Computed values

near-interfacial V_Si center in a SiO2-on-Si(110) stack, 4.7 Å into Si from interface 1, 4-fold Si-coordinated site by hybrid DFT (HSE06) (remark: one site in one model; this method missed its lab check) => vertical level above valence band of Si (charge 0 to -1) 1.04 eV, relaxation energy after the vertical transition (charge 0 to -1) 0.30 eV, vertical level above valence band of Si (charge -1 to 0) 0.48 eV, relaxation energy after the vertical transition (charge -1 to 0) 0.26 eV, mass-weighted displacement ΔQ between the charge states (0/-1) 4.2 amu^½ Å